compound  space group  system  method  result
Ca3BN2Br3  R32  +3% biaxial strain in the (0001) plane, other dimensions held  DFT-r2SCAN  mean distance to the closest neighbouring atom 2.229 Å; minimum distance from Ca to its nearest neighbors 2.327 Å; maximum distance from Ca to its first-shell neighbors 2.383 Å
tetragonal WReO6  P4/mmm  fixed WMoO6 cell  DFT-PBE  mean distance to the closest neighbouring atom 1.902 Å; average distance from the Re site to its 6 nearest neighbors 1.903 Å
NiAs-type CrTe  P63/mmc  +5.4% shear strain between [1-100] and [0001]  DFT-PBE  mean distance to the closest neighbouring atom 2.788 Å; minimum distance from Te to its nearest neighbors 2.781 Å; maximum distance from Te to its first-shell neighbors 2.924 Å
B27-TiB  -  +2.25% shear, axes [001] and [010]  DFT-PBEsol  mean distance to the closest neighbouring atom 2.057 Å; minimum distance from B to its nearest neighbors 1.792 Å; maximum distance from B to its first-shell neighbors 1.818 Å
cubic PtSb2  Pa-3  fixed AuSb2 cell  DFT (LDA)  mean distance to the closest neighbouring atom 2.747 Å; average distance from the Pt site to its 6 nearest neighbors 2.747 Å
ZrTi2FeNi2  P21/m  +2% biaxial strain in the (001) plane, other dimensions held  DFT-PBEsol  mean distance to the closest neighbouring atom 2.500 Å; minimum distance from Fe to its nearest neighbors 2.533 Å; maximum distance from Fe to its first-shell neighbors 3.055 Å
orthorhombic KYHf2O6  Amm2  fixed KLaHf2O6 cell  DFT-r2SCAN  mean distance to the closest neighbouring atom 2.136 Å; average distance from the Y site to its 11 nearest neighbors 2.746 Å
tetragonal SrAl2TiO6  P4/mmm  fixed SrAl2PbO6 cell  DFT-r2SCAN  mean distance to the closest neighbouring atom 2.012 Å; average distance from the Ti site to its 12 nearest neighbors 2.546 Å
monoclinic HfNiGeSi  Pm  fixed TiNiGeSi cell  DFT-PBEsol  mean distance to the closest neighbouring atom 2.396 Å; average distance from the Hf site to its 12 nearest neighbors 2.815 Å
trigonal Ga3SbBi2  P3m1  -  DFT-PBEsol  mean distance to the closest neighbouring atom 2.693 Å; unit-cell parameter a 4.422 Å; unit-cell edge length c 10.84 Å; average distance from the Ga site to its 4 nearest neighbors 2.709 Å
hexagonal Mg6GaSb  P-6m2  fixed In6GaSb cell  DFT-PBE  mean distance to the closest neighbouring atom 3.295 Å; average distance from the Mg site to its 12 nearest neighbors 3.367 Å
NiGeSe2  P4mm  on the lattice of PbGeSe2  rVV10  mean distance to the closest neighbouring atom 2.646 Å; average distance from the Ni site to its 4 nearest neighbors 2.587 Å
trigonal LaLu2AlO6  P3m1  fixed LaLu2ScO6 cell  DFT-PBE  mean distance to the closest neighbouring atom 2.154 Å; average distance from the Al site to its 4 nearest neighbors 2.032 Å
hexagonal YB2  P6/mmm  fixed ScB2 cell  DFT-r2SCAN  mean distance to the closest neighbouring atom 2.056 Å; average distance from the Y site to its 12 nearest neighbors 2.534 Å
hexagonal MoCoSi  P-62m  fixed MoCoGe cell  DFT-PBE  mean distance to the closest neighbouring atom 2.430 Å; average distance from the Si site to its 9 nearest neighbors 2.518 Å
monoclinic Ir4Pd4GeSi7  Pm  +1.5% shear, axes [010] and [001]  DFT-r2SCAN  mean distance to the closest neighbouring atom 2.411 Å; minimum distance from Pd to its nearest neighbors 2.410 Å; maximum distance from Pd to its first-shell neighbors 3.038 Å
tetragonal CaAgNiP2  I-4m2  fixed BaAgNiP2 cell  DFT-PBEsol  mean distance to the closest neighbouring atom 2.636 Å; average distance from the Ca site to its 16 nearest neighbors 3.408 Å
Sr2NiMoO6  Fm-3m  +2% biaxial strain in the (001) plane, other dimensions held  DFT-PBEsol  mean distance to the closest neighbouring atom 2.103 Å; minimum distance from Sr to its nearest neighbors 2.791 Å; maximum distance from Sr to its first-shell neighbors 2.818 Å
TiSe2  -  sheet, -1.5% biaxial strain in its plane  DFT-PBEsol  mean distance to the closest neighbouring atom 2.522 Å; thickness between the outermost atoms 3.156 Å; minimum distance from Se to its nearest neighbors 2.522 Å; maximum distance from Se to its first-shell neighbors 2.522 Å
TaWSe2Te2  P-6m2  +1.5% biaxial strain in the (0001) plane, other dimensions held  PBE+D3(BJ)  mean distance to the closest neighbouring atom 2.675 Å; minimum distance from Te to its nearest neighbors 2.778 Å; maximum distance from Te to its first-shell neighbors 2.778 Å
rhombohedral MgCdGe2O6  R3  fixed MgCdSn2O6 cell  DFT-PBE  mean distance to the closest neighbouring atom 2.055 Å; average distance from the Ge site to its 6 nearest neighbors 2.023 Å
monoclinic CoCu  C2/m  +2.25% shear, axes [001] and [010]  DFT-PBE  mean distance to the closest neighbouring atom 2.441 Å; minimum distance from Cu to its nearest neighbors 2.458 Å; maximum distance from Cu to its first-shell neighbors 2.645 Å
NbSSe  -  isolated sheet, ε_biax = +1% in plane  DFT-PBE  mean distance to the closest neighbouring atom 2.533 Å; thickness between the outermost atoms 3.211 Å; minimum distance from Nb to its nearest neighbors 2.484 Å; maximum distance from Nb to its first-shell neighbors 2.631 Å
hexagonal Ti3Ir3GeSi2  P-62m  fixed Ti3Co3GeSi2 cell  DFT (LDA)  mean distance to the closest neighbouring atom 2.357 Å; average distance from the Ir site to its 12 nearest neighbors 2.612 Å